{"compound": "otherwise H-terminated InN(0001)", "system": "reaction CH3* + H* → CH4(g) (recombinative desorption) at two neighbouring top atoms (In-CH3 and In-H), H-covered to 0.75 monolayer, 1.30 nm² periodic surface cell", "method": "HSE06-D3(BJ)//r2SCAN+rVV10", "remark": "r2SCAN+rVV10 missed its lab check on barriers; its electronic state is in doubt", "ΔE‡_rev (adsorbed products) [eV]": 1.62}
{"compound": "amorphous GaZnO_x (Ga/Zn = 5/1)", "system": "O atom (bonded to 1 Ga and 2 Zn; 3.92 Å from the defect) at an O vacancy (charge +2; the missing O was bonded to 2 Ga and 1 Zn; nearest metals Ga at 2.0 Å, Ga at 2.1 Å, Zn at 2.5 Å, Ga at 3.6 Å and Zn at 3.7 Å)", "method": "r²SCAN", "remark": "such values missed their lab check; a learned potential made the glass", "nuclear quadrupole coupling constant C_Q of ¹⁷O [MHz]": 4.63, "EFG asymmetry parameter η": 0.74}
{"compound": "sapphire (Al2O3)", "system": "defect pair of a substitutional Ca impurity at the Al site and a substitutional La impurity at the Al site (Ca(Al)–La(Al)), charge 0, spin 1/2, about C1 symmetry, nucleus: Al with 6 O at 1.80 to 1.99 Å, 1.96 Å from the atom with the most spin", "method": "r2SCAN on HSE06 geometries", "remark": "the isotropic part lacks core polarization", "isotropic component of the aluminum-27 hyperfine interaction [MHz]": -13.5, "b(²⁷Al) = (A∥ − A_iso)/2 [MHz]": 0.56}
{"compound": "wurtzite AlN", "system": "N self-interstitial (N(i)), total spin moment of 1 μB in the 0 charge state and 0 μB in the -1 charge state", "method": "HSE06", "mass-weighted displacement ΔQ between charge states 0 and -1 [amu^½ Å]": 3.47, "max. atomic displacement, 0/-1 [Å]": 0.53}
{"compound": "NH2/NH-terminated β-Si3N4(10-10) (4.5 NH2/nm², 4.5 NH/nm²)", "system": "etch step (*N)SiF3 + HF(g) → *NH + SiF4(g) (HF breaking the last Si-N back bond, with a neighbouring group of the surface as the proton's relay; once the site has reacted with 2 HF; the site also has a dative bond to *NH2), lateral cell size: 1.32 nm²", "method": "transition-state theory on HSE06-D3(BJ)//r2SCAN+rVV10 with a ωB97M-V cluster correction", "remark": "r2SCAN+rVV10 missed its lab check on barriers", "base-10 logarithm of the reaction rate in s⁻¹ per unoccupied site, starting from the gaseous reactant at 1 Torr and 250 °C": -2.6, "base-10 logarithm of the reaction rate in s⁻¹ per unoccupied site, starting from the gaseous reactant at 1 Torr and 600 °C": 0.7, "log10 of the rate constant in s⁻¹ for passage from the adsorbed state through the TS at 25 °C": -11.3, "log10 of the rate constant in s⁻¹ for passage from the adsorbed state through the TS at 250 °C": 0.3, "log10 of the rate constant in s⁻¹ for passage from the adsorbed state through the TS at 600 °C": 6.5}
{"compound": "α-cristobalite SiO2(101) surface with 4.9 single silanol groups per nm²", "system": "band of the antisymmetric C-H stretch of CH3 bonded to Si (4 modes per cell) at the reacting site after the step O-H* + SiMe3(NEt2) → O-SiMe2(NEt2)* + CH4, slab model with a cell area of 1.6 nm²", "method": "r2SCAN+rVV10", "remark": "the product may have lower forms", "mean length of the bonds involved in the stretch [Å]": 1.094, "bond-parallel Cartesian force constant k∥ between the two bonded atoms [eV/Å²]": 30.2}
{"compound": "clean InP (110)", "system": "reaction Sb (adatom) + P (top layer) → Sb (top layer) + P (adatom) (an adatom's exchange into the top layer), 1.47 nm² simulation cell", "method": "transition-state theory on rev-vdW-DF2//r2SCAN+rVV10", "remark": "not checked against measurements", "log10 of the rate coefficient for crossing the barrier, in s⁻¹, at 400 °C": 6.4, "log10 of the rate coefficient for crossing the barrier, in s⁻¹, at 550 °C": 7.6, "log10 of the rate coefficient for crossing the barrier, in s⁻¹, at 700 °C": 8.4}
{"compound": "bixbyite In2O3", "space_group": "Ia-3", "system": "P on O's site, charge +3, P relaxed off the site, like an interstitial beside a vacancy, no free-carrier scattering, 1e20 defects/cm³", "method": "PBEsol (partly with r2SCAN force constants) + T-matrix and Boltzmann transport", "remark": "the same calculation in r2SCAN missed its lab check on dopants that give free carriers; the defect's scattering is probably a little low", "mode-averaged phonon-defect scattering rate at ν = 0.5 THz [ns⁻¹]": 0.68, "mode-averaged phonon-defect scattering rate at ν = 1 THz [ns⁻¹]": 18, "mode-averaged phonon-defect scattering rate at ν = 1.5 THz [ns⁻¹]": 200, "mode-averaged phonon-defect scattering rate at ν = 2 THz [ns⁻¹]": 240, "mode-averaged phonon-defect scattering rate at ν = 3 THz [ns⁻¹]": 170, "mode-averaged phonon-defect scattering rate at ν = 4 THz [ns⁻¹]": 170}
{"compound": "reaction RuCl4* + Si* → RuCl3* + SiCl* on Ru/Si-terminated CsCl-type RuSi(110) precovered with 14.4 Si per nm²", "system": "periodic surface cell of 0.97 square nanometres", "method": "r2SCAN+rVV10//rev-vdW-DF2", "remark": "the same calculation in rev-vdW-DF2 missed its lab check on clean surfaces' barriers; the surface itself rearranges; only an estimate, as no saddle converged; it binds differently on the clean surface", "ΔEa,app (covered − clean), with gas-phase reference states [eV]": 2.89}
{"compound": "decomposition (CH3)2NNH2* → N(CH3)2* + NH2* at 1.9 (Cp) nm⁻² precoverage on Ru(0001)", "system": "periodic surface cell of 1.59 square nanometres", "method": "harmonic transition-state theory on rev-vdW-DF2", "remark": "this method missed its lab check on clean surfaces' barriers; any barrier to entering the layer is left out; may be too fast, as any rise to the separated fragments isn't counted", "common logarithm of the reaction probability per surface collision from the gas phase at 300 °C, layer blocking not included": 0.0}
{"compound": "Mo3Si (molybdenum silicide)", "space_group": "Pm-3n, no. 223", "system": "Ge interstitial defect (Ge(i))", "method": "RPBE on r2SCAN geometries", "remark": "not checked against measurements", "dissolution energy of Ge, referenced to bulk Ge [eV]": 6.07}
{"compound": "amorphous As2Se3", "system": "one triplet O2 molecule, at one cell's bottleneck, centred 1.79 Å from the nearest atom of the undisturbed glass, closest contact O to Se 2.81 Å, at the transition state", "method": "r2SCAN+rVV10", "remark": "a learned potential made the glass; the search can miss sites where the gas takes an electron or reacts; a lower path may be missing; the top is approximate, as no saddle converged", "molecular Bader charge [e]": -0.17, "molecular spin population as a fraction of that of the isolated molecule": 0.92, "molecular bond length [Å]": 1.235, "largest single-atom displacement of the glass network [Å]": 2.13, "distortion energy of the glass matrix [eV]": 0.63}